First-principles data

monoclinic CoGe2I6 (No. 12); rVV10; net magnetization 0.33 μB/atom